DFT results

r²SCAN predicts that Ti$_{2}$MoN$_{4}$ [Cm] has a volume of 10.1 Å³ per atom.
r²SCAN gives VCr$_{3}$Ni$_{3}$ [Cm] a volume of 11.8 Å³ per atom.